Formula	Space group	Theory	Remark	Formation energy [eV atom⁻¹]
RbHg$_4$P$_3$	R-3m, rhombohedral	PBEsol	-	0.03
GeSiC$_3$	R3m, rhombohedral	r2SCAN+rVV10	-	0.61
Pt2Ni2GeSi	P4mm	PBEsol	-	-0.56
Pt$_4$GeTe$_5$	R-3m, rhombohedral	PBEsol	-	-0.16
molybdenum triboride (MoB$_3$)	R-3m, rhombohedral	SevenNet-l3i5 (machine-learned potential)	-	-0.25
NaIrS2	P-3m1	HSE06	-	-0.89
Hf$_3$Ga$_5$	Pmmm, orthorhombic	AM05	doubtful: it includes the strain energy of another functional's geometry	-0.50
NaPbCoH$_6$	Cm, monoclinic	r2SCAN	-	-0.02